With r2SCANh, we obtain for Ca2LaH7 (space group R3m) a magnetic moment per atom of 0.0 μB/atom.

With r2SCAN, we obtain for KP4N7 (space group Pnma, orthorhombic) a magnetic moment per atom of 0.0 μB/atom.